First-principles data

a-InGaZnO4 cooled at a rate of 3 × 10¹² K/s, O atom (bonded to 1 In and 2 Ga; 2.98 Å from the defect) at an O vacancy holding one H (charge -1; as H on metal; the missing O was bonded to 1 In, 1 Ga and 2 Zn; nearest metals Ga at 1.2 Å, Ga at 1.7 Å, Ga at 2.8 Å, Zn at 3.0 Å and In at 3.3 Å) by DFT-r2SCAN (remark: such values missed their lab check; a learned potential made the glass; it may ionize in a larger cell; metals trap two of the electrons, and in HSE06 such forms are almost never as stable as charge +1) → ¹⁷O QCC (C_Q) 3.99 MHz, quadrupole asymmetry parameter η 0.34
dissociative electron attachment to gas-phase GaCl2(OH) yielding GaCl(OH)⁻ + Cl by CCSD(T)//ωB97X-D3(BJ) (remark: not checked against measurements) → minimum energy thermochemically required for the reaction at 0 K 1.53 eV
isolated Ru adatom at the A-type step (square microfacet) of Co(0001) by transition-state theory on r2SCAN+rVV10 with RPBE's prefactor (remark: this method missed its lab check on barriers) → Γ_hop per path for step descent at 25 °C 5.9e-07 s⁻¹, Γ_hop per path for step descent at 100 °C 0.0031 s⁻¹, Γ_hop per path for step descent at 250 °C 53 s⁻¹, Γ_hop per path for step descent at 400 °C 12000 s⁻¹
single Cu adatom on suspended single-layer 1H-MoS2 in which one vertical S pair is replaced by O by r2SCAN+rVV10 (remark: this method missed its lab check; a site away from the opening is lower) → E_bind at the most favourable binding site, free-atom reference, positive when bound 1.65 eV, ΔE at the most stable site vs. bulk Cu 2.49 eV, energy change from an adatom on the pristine sheet to the most stable site 0.13 eV
the gas-phase dissociative electron attachment e⁻ + CF2I2 → CF2I + I⁻ by r2SCAN-D4//ωB97X-D3(BJ) (remark: not checked against measurements) → minimum energy thermochemically required for the reaction at 0 K -1.13 eV
NiSi(010) (clean surface, Pnma indexing, b = shortest axis), Cl atom (bonded to Si of the surface) of reacted TiCl4 (split into Cl3Ti (on Ni and Si) and Cl (on Si)), θ = 0.89 nm⁻² by RPBE ΔSCF on r2SCAN+rVV10 geometries (remark: not checked against measurements; the thin slab distorts; the surface is metastable, as it has a lower form; other products may be lower) → Cl 2p3/2 core-level shift (CLS) from Cl bound to Ti in gas-phase TiCl4 after conversion to the vacuum scale by adding the adsorbate-free surface's work function -2.97 eV
WF6 on non-crystalline SiO2 with 4.1 F per nm², undissociated, 0.69 molecules/nm² by ωB97M-V//r2SCAN+rVV10 (remark: not checked against measurements; one small patch, and a learned potential made the glass; the surface is metastable, as it has a lower form) → ΔE_ads (negative means binding) -0.49 eV
ScRe2O6 in P2_1/c, r2SCAN-relaxed structure, b < c < a by r2SCAN with spin–orbit coupling + Boltzmann transport with a constant mean free path (remark: the same calculation in r2SCAN missed its lab check; so anisotropic that a polycrystal's value can lie far from the mean) → low-field ordinary Hall constant at 295 K, averaged over field directions (positive if hole-like) -7.95 ×10⁻¹⁰ m³/C
Ta_W in freestanding 1L WSe2 (2H phase, biaxial strain ε = +2%) by rev-vdW-DF2 (remark: a lower bound, as the guest's own compounds aren't counted; not checked against measurements) → neutral defect formation energy (W-rich, Ta from bcc Ta) -0.71 eV, neutral defect formation energy (Se-rich, Ta from bcc Ta) -2.16 eV
aqueous cleavage of the Si-O bond of Si(OSi(OH)3)F2-OSi(OH)3 (a cluster model of SiO2) by HF with H3O⁺, reactants plus 3 explicit H2O, preformed etchant complex conc. 1 M, associative mechanism by r2SCAN-D4/SMD//B3LYP-D4 (remark: this method missed its lab check; the change with temperature is unreliable) → common logarithm of the transition-state theory (TST) rate per bond per second with 1 molar pre-associated etchant at 80 °C 4.7
alpha-aluminium oxide in R-3c, Pd_Al by r2SCAN with HSE06 band edges → zero-phonon transition energy for electron capture by the q = 0 defect 4.20 eV, reorganisation energy λ for electron capture by a centre of charge 0 1.29 eV, mean phonon energy of the q → q − 1 electron-capture transition with q = 0 88 meV, lower bound on the HR factor for electron capture at charge 0 14.6, classical barrier for nonradiative electron capture in the 0 charge state 1.65 eV, FWHM at room temperature of the luminescence from electron capture by a centre of charge 0 0.82 eV
hexagonal wurtzite Zn0.67Mg0.33O having Li on 4.17% of its cation sites and compensating vacancies on 2.08% of its O sites, zero external stress, random alloy modelled by one Zn30Mg16Li2O47 SQS by DFT-r2SCAN (remark: not checked against measurements) → a-axis lattice parameter 3.255 Å, cell length c 5.163 Å
Mg-substituted wurtzite ZnO (50% cation-site substitution), (0001) film, εxx = εyy = +2%, single SQS cell (Zn24Mg24O48), single ferroelectric domain by DFT (LDA) (remark: not checked against measurements) → piezoelectric coefficient e33 2.10 C m⁻², piezoelectric coefficient e31 -0.64 C m⁻², piezoelectric coefficient e15 -0.38 C m⁻², thin-film piezoelectric stress constant e31,f (clamped) -2.44 C m⁻²
amorphous Al2O3 film with TiN(001) top and bottom electrodes, Al atom (bonded to 4 O at 1.81 to 1.99 Å and 1 N at 1.93 Å; 2.0 Å into the amorphous Al2O3 from the electrode's outer plane) in a stack by r2SCAN ΔSCF (remark: atoms' shifts narrowly missed their lab check; one small model of the interface; the stack has a lower, rebuilt form; the shift's zero is unsure by a few tenths of an eV; the frozen core made Al's shifts 12% off in test molecules) → Al 2p binding energy shift relative to the average in amorphous Al2O3 at 3 to 5.5 Å from the metal -0.76 eV
β-Si3N4(0001) with 6.0 OH and 6.0 NH per nm², carrying the product of O-H* + Ru(EtCp)2 → O-Ru(EtCp)* + EtCpH, reaction Ru(EtCp)* + H2 → RuH(EtCp)* + H* (with that H on an atom that held the fragment), 1.50 nm² supercell, gas pressure 10 Pa by transition-state theory on HSE06-D3(BJ)//r2SCAN+rVV10 (remark: not checked against measurements; includes a rearrangement of the surface; the product can fall back, so it assumes a further step that takes 1 s; the slab has a lower form) → log10 of the net rate per site in s⁻¹ at 150 °C, ignoring competing reactions -10.9, log10 of the net rate per site in s⁻¹ at 250 °C, ignoring competing reactions -10.9, log10 of the net rate per site in s⁻¹ at 350 °C, ignoring competing reactions -10.9, log10 of the net rate per site in s⁻¹ at 450 °C, ignoring competing reactions -11.0
a single Mo adatom on Cu(100) with Ge in a quarter of its top layer by RPBE (remark: the same calculation in r2SCAN+rVV10 missed its lab check on metal adatoms; the adatom is metastable, as it's lower once it enters or rearranges the surface; the added element's arrangement is assumed) → atomic adsorption energy with respect to the isolated atom (negative means binding) -2.133 eV